The (112̄0) face of TiAl (titanium aluminide) in No. 187 (film thickness 8.5 Å) was studied in DFT-PBEsol, where its surface energy equals 1.68 J/m2.
Within DFT-PBEsol, a neutral Sb-on-Li antisite (next to 3 In, 6 Li, 4 Na and 1 Sb) in Na2Li4InSb in R-3m (32-atom cell) is found to have a density of states within about 0.4 eV of the Fermi level of 0.254 states/eV per atom.
AlScGaInO₆ in No. 146 was studied in optB88-vdW (remark: doubtful: it includes the strain energy of another functional's geometry), where its formation energy equals -2.69 eV/atom.
Within DFT-PBE, the NiCoIrSi₆(100) surface in No. 44 (film thickness 5.7 Å) is found to have a work function of 4.72 eV.
Within MACE-MPA-0 (machine-learned potential), Zn₄MgS₅ in No. 44 is found to have an elastic Debye temperature of 337.1 K.
Within DFT-PBE, Cl replacing S (Cl_S) in Cd₂SSe in No. 166 (25% Cl doping) (remark: doubtful) is found to have a density of states within about 0.4 eV of the Fermi level of 0.098 states/eV per atom.
The (112̄0) face of CoSi₂ (cobalt disilicide) in No. 164 (film thickness 5.6 Å) was studied in DFT (LDA), where its density of states within about 0.2 eV of the Fermi level equals 0.841 states/eV per atom.
Ga replacing Cd (Ga_Cd) (site 1 of 2) in Zn₃Cd₂S₅ in No. 8 (site fraction 1/6) was studied in DFT-PBE, where its lattice constant a equals 6.849 Å, its lattice constant b equals 3.954 Å, its lattice constant c equals 16.62 Å and its change in volume per atom equals -0.231 %.
The (110) surface of zinc-blende CdTe in F-43m (4.7 Å film) was studied in revPBE+D3(BJ) (remark: doubtful: it includes the strain energy of another functional's geometry), where its surface energy equals 0.38 J/m2.
Within DFT-PBE, the (100) surface of TiTaSi2 in Immm (8.9 Å film) is found to have a mean distance to the nearest neighbour of 2.565 Å, a distance between the film's outermost nuclei of 7.227 Å and a shortest distance between two atoms of 2.527 Å.
Within DFT-PBEsol, an isolated sheet of Cr₂I₅Br (remark: doubtful) is found to have an ionization potential of 5.63 eV.
Within rev-vdW-DF2, a neutral P vacancy (V_P) in filled skutterudite Fe₄LaP₁₂ (supercell of 34 atoms) is found to have a density of states within about 0.4 eV of the Fermi level of 0.245 states/eV per atom.